{"compound": "amorphous InGaZnO4 of low density (5.53 g/cm³)", "system": "O atom (bonded to 2 In, 1 Ga and 1 Zn; 3.77 Å from the defect) at interstitial H (charge +1; as a hydroxyl; nearest metals Zn at 2.5 Å, Zn at 2.5 Å, In at 2.8 Å, Zn at 3.4 Å and In at 3.5 Å)", "method": "LAK on r²SCAN geometries", "remark": "such values missed their lab check; a learned potential made the glass", "¹⁷O QCC (C_Q) [MHz]": 2.95}
{"compound": "amorphous In-Ga-Zn oxide (In:Ga:Zn = 2:1:1)", "system": "O atom (bonded to 3 In and 1 Ga; 3.89 Å from the defect) at interstitial H (charge +1; as a hydroxyl; nearest metals In at 2.6 Å, Ga at 2.6 Å, In at 2.6 Å, Ga at 2.6 Å and In at 2.9 Å)", "method": "LAK on r²SCAN geometries", "remark": "such values missed their lab check; a learned potential made the glass; includes a lasting rearrangement of the glass; the sign means little, as η is near 1", "¹⁷O QCC (C_Q) [MHz]": 1.18}
{"compound": "amorphous indium-zinc oxide (1:5 In:Zn)", "system": "O atom (bonded to 3 Zn; 3.88 Å from the defect) at an O vacancy (charge +2; the missing O was bonded to 4 Zn; nearest metals Zn at 1.9 Å, Zn at 2.3 Å, Zn at 2.3 Å, Zn at 2.6 Å and Zn at 3.1 Å)", "method": "LAK on r²SCAN geometries", "remark": "such values missed their lab check; a learned potential made the glass", "¹⁷O QCC (C_Q) [MHz]": 3.59}
{"compound": "amorphous indium-zinc oxide (1:2 In:Zn)", "system": "O atom (bonded to 1 In and 3 Zn; 3.58 Å from the defect) at an O vacancy (charge 0; the missing O was bonded to 1 In and 3 Zn; nearest metals In at 1.3 Å, Zn at 1.7 Å, Zn at 2.4 Å, Zn at 2.6 Å and Zn at 3.5 Å)", "method": "LAK on r²SCAN geometries", "remark": "such values missed their lab check; a learned potential made the glass", "¹⁷O QCC (C_Q) [MHz]": 2.48}
{"compound": "amorphous mixed oxide of indium, gallium and zinc in the atomic proportions 1:2:1", "system": "O atom (bonded to 2 Ga and 1 Zn; 2.87 Å from the defect) at an O vacancy holding one H (charge -1; as H on metal; the missing O was bonded to 1 In, 2 Ga and 1 Zn; nearest metals Zn at 1.8 Å, In at 2.2 Å, Ga at 2.4 Å, Ga at 3.1 Å and Zn at 3.4 Å)", "method": "HSE06 on r²SCAN geometries", "remark": "such values missed their lab check; a learned potential made the glass; it may ionize in a larger cell; metals trap two of the electrons, and in HSE06 such forms are almost never as stable as charge +1", "¹⁷O QCC (C_Q) [MHz]": 5.61}
{"compound": "amorphous indium-gallium oxide (1:1 In:Ga)", "system": "O atom (bonded to 1 In and 2 Ga at 1.84 to 2.11 Å), non-defective cell, melt-quench realization 4", "method": "DFT (r2SCAN)", "remark": "such values missed their lab check; a learned potential made the glass", "¹⁷O QCC (C_Q) [MHz]": 6.74, "ηQ": 0.28}
{"compound": "amorphous In-Ga-Zn oxide (In:Ga:Zn = 1:3:2)", "system": "O atom (bonded to 1 In and 2 Ga at 1.82 to 2.09 Å), defect-free, quenched sample 2", "method": "r²SCAN with semicore states", "remark": "such values missed their lab check; a learned potential made the glass", "¹⁷O QCC (C_Q) [MHz]": 4.48}
{"compound": "amorphous mixed oxide of indium, gallium and zinc in the atomic proportions 1:1:4", "system": "O atom (bonded to 2 Ga and 1 Zn at 1.84 to 2.04 Å), non-defective cell, melt-quench realization 3", "method": "LAK on r²SCAN geometries", "remark": "such values missed their lab check; a learned potential made the glass", "¹⁷O QCC (C_Q) [MHz]": 4.47}
{"compound": "amorphous mixed oxide of indium, gallium and zinc in the atomic proportions 2:3:1", "system": "O atom (bonded to 2 In and 1 Ga at 1.87 to 2.21 Å), non-defective cell, melt-quench realization 2", "method": "LAK on r²SCAN geometries", "remark": "such values missed their lab check; a learned potential made the glass", "¹⁷O QCC (C_Q) [MHz]": 3.70}
{"compound": "amorphous indium-zinc oxide (1:1 In:Zn)", "system": "O atom (bonded to 2 In and 2 Zn; 2.84 Å from the defect) at an O vacancy (charge +2; the missing O was bonded to 3 In and 1 Zn; nearest metals Zn at 2.1 Å, In at 2.2 Å, In at 2.5 Å, In at 2.7 Å and Zn at 3.4 Å)", "method": "HSE06 on r²SCAN geometries", "remark": "such values missed their lab check; a learned potential made the glass; the sign means little, as η is near 1", "¹⁷O QCC (C_Q) [MHz]": 1.71}
{"compound": "amorphous mixed oxide of indium, gallium and zinc in the atomic proportions 3:1:2", "system": "O atom (bonded to 3 In and 1 Ga at 1.94 to 2.28 Å), non-defective cell, melt-quench realization 4", "method": "HSE06 on r²SCAN geometries", "remark": "such values missed their lab check; a learned potential made the glass", "¹⁷O QCC (C_Q) [MHz]": -2.97}
{"compound": "amorphous form of Ga2O3", "system": "O atom (neighbours Ga at 1.88 Å (which has 4 O), Ga at 1.89 Å (4 O), Ga at 1.95 Å (5 O); 1.97 Å from the defect) at an O vacancy (charge +2; the missing O was bonded to 2 Ga; nearest metals Ga at 2.4 Å, Ga at 2.7 Å, Ga at 3.0 Å, Ga at 3.3 Å and Ga at 3.5 Å)", "method": "LAK on r²SCAN geometries", "remark": "such values missed their lab check; a learned potential made the glass", "¹⁷O QCC (C_Q) [MHz]": 5.98, "ηQ": 0.41}
{"compound": "amorphous In-Ga oxide (In:Ga = 1:2)", "system": "O atom (bonded to 2 In and 1 Ga; 2.73 Å from the defect) at an O vacancy (charge 0; the missing O was bonded to 2 In and 1 Ga; nearest metals Ga at 1.6 Å, In at 1.9 Å, In at 2.4 Å, Ga at 3.0 Å and Ga at 3.4 Å)", "method": "HSE06 on r²SCAN geometries", "remark": "such values missed their lab check; a learned potential made the glass", "¹⁷O QCC (C_Q) [MHz]": 6.71}
{"compound": "amorphous gallium-zinc oxide (1:2 Ga:Zn)", "system": "O atom (bonded to 1 Ga and 3 Zn at 1.87 to 2.47 Å), non-defective cell, melt-quench realization 2", "method": "DFT (r2SCAN)", "remark": "such values missed their lab check; a learned potential made the glass", "¹⁷O QCC (C_Q) [MHz]": -3.54, "ηQ": 0.74}
{"compound": "amorphous mixed oxide of indium, gallium and zinc in the atomic proportions 3:2:1", "system": "O atom (bonded to 1 In, 2 Ga and 1 Zn; to 1 In and 2 Ga without the defect; 2.95 Å from the defect) at an O vacancy holding two H (charge 0; as two H on metals; the missing O was bonded to 2 In and 1 Zn; nearest metals In at 2.0 Å, Zn at 2.3 Å, In at 2.4 Å, Ga at 2.8 Å and Ga at 3.4 Å)", "method": "DFT (r2SCAN)", "remark": "such values missed their lab check; a learned potential made the glass", "¹⁷O QCC (C_Q) [MHz]": 2.63, "ηQ": 0.65}
{"compound": "amorphous Ga-Zn oxide (Ga:Zn = 1:1)", "system": "O atom (bonded to 1 Ga and 2 Zn; 3.99 Å from the defect) at interstitial H (charge -1; as a hydroxyl; nearest metals Ga at 2.5 Å, Ga at 2.5 Å, Zn at 2.5 Å, Zn at 2.6 Å and Zn at 2.8 Å)", "method": "DFT (r2SCAN)", "remark": "such values missed their lab check; a learned potential made the glass; metals trap two of the electrons, and in HSE06 such forms are almost never as stable as charge +1", "¹⁷O QCC (C_Q) [MHz]": 4.83, "ηQ": 0.88}
{"compound": "amorphous mixed oxide of indium, gallium and zinc in the atomic proportions 5:1:6", "system": "O atom (bonded to 2 In and 2 Zn; 2.27 Å from the defect) at interstitial H (charge +1; as a hydroxyl; nearest metals Zn at 2.3 Å, In at 2.4 Å, In at 2.5 Å, Zn at 2.6 Å and In at 3.0 Å)", "method": "DFT (r2SCAN)", "remark": "such values missed their lab check; a learned potential made the glass", "¹⁷O QCC (C_Q) [MHz]": 1.06, "ηQ": 0.54}
{"compound": "amorphous gallium-zinc oxide (1:5 Ga:Zn)", "system": "O atom (neighbours Ga at 1.77 Å (which has 3 O), Zn at 1.96 Å (4 O), Zn at 2.02 Å (4 O); 1.86 Å from the defect) at an O vacancy (charge +2; the missing O was bonded to 1 Ga and 2 Zn; nearest metals Zn at 2.0 Å, Ga at 2.0 Å, Zn at 2.5 Å, Zn at 3.2 Å and Ga at 3.2 Å)", "method": "HSE06 on r²SCAN geometries", "remark": "such values missed their lab check; a learned potential made the glass", "¹⁷O QCC (C_Q) [MHz]": 5.20, "ηQ": 0.54}
{"compound": "amorphous In-Zn oxide (In:Zn = 5:1)", "system": "O atom (bonded to 2 In and 1 Zn; to 3 In and 1 Zn without the defect; 2.82 Å from the defect) at interstitial H (charge -1; as H on metal; nearest metals Zn at 1.6 Å, In at 1.9 Å, In at 2.9 Å, Zn at 3.1 Å and In at 3.5 Å)", "method": "LAK on r²SCAN geometries", "remark": "such values missed their lab check; a learned potential made the glass; usually not the lowest form at this charge", "¹⁷O QCC (C_Q) [MHz]": 3.49}
{"compound": "amorphous mixed oxide of indium, gallium and zinc in the atomic proportions 1:1:2", "system": "O atom (bonded to 1 Ga and 3 Zn at 1.83 to 2.27 Å), non-defective cell, melt-quench realization 4", "method": "r²SCAN with semicore states", "remark": "such values missed their lab check; a learned potential made the glass", "¹⁷O QCC (C_Q) [MHz]": -2.48}
{"compound": "amorphous indium-gallium oxide (3:1 In:Ga)", "system": "O atom (bonded to 4 In; 3.05 Å from the defect) at interstitial H (charge -1; as a hydroxyl; nearest metals In at 2.6 Å, In at 2.8 Å, In at 2.8 Å, In at 2.9 Å and Ga at 3.0 Å)", "method": "LAK on r²SCAN geometries", "remark": "such values missed their lab check; a learned potential made the glass; the structure isn't a minimum in HSE06; it may ionize in a larger cell; metals trap two of the electrons, and in HSE06 such forms are almost never as stable as charge +1; includes a lasting rearrangement of the glass", "¹⁷O QCC (C_Q) [MHz]": 2.76}
{"compound": "amorphous mixed oxide of indium, gallium and zinc in the atomic proportions 2:1:2", "system": "O atom (bonded to 3 In at 2.02 to 2.18 Å), non-defective cell, melt-quench realization 3", "method": "HSE06 on r²SCAN geometries", "remark": "such values missed their lab check; a learned potential made the glass", "¹⁷O QCC (C_Q) [MHz]": 5.82}
{"compound": "amorphous gallium-zinc oxide (5:1 Ga:Zn)", "system": "O atom (bonded to 3 Ga; 2.48 Å from the defect) at an O vacancy (charge 0; the missing O was bonded to 3 Ga; nearest metals Ga at 1.6 Å, Ga at 1.6 Å, Ga at 2.3 Å, Ga at 3.3 Å and Ga at 3.7 Å)", "method": "HSE06 on r²SCAN geometries", "remark": "such values missed their lab check; a learned potential made the glass", "¹⁷O QCC (C_Q) [MHz]": 5.30}
{"compound": "amorphous form of In2O3", "system": "O atom (of a hydroxyl; neighbours In at 2.16 Å (which has 5 O), In at 2.43 Å (6 O), In at 2.44 Å (6 O); H at 0.978 Å; 0.98 Å from the defect) at interstitial H (charge -1; as a hydroxyl; nearest metals In at 2.7 Å, In at 2.7 Å, In at 2.8 Å, In at 3.0 Å and In at 3.1 Å)", "method": "DFT (r2SCAN)", "remark": "such values missed their lab check; a learned potential made the glass; it may ionize in a larger cell; metals trap two of the electrons, and in HSE06 such forms are almost never as stable as charge +1", "¹⁷O QCC (C_Q) [MHz]": -6.04, "ηQ": 0.56}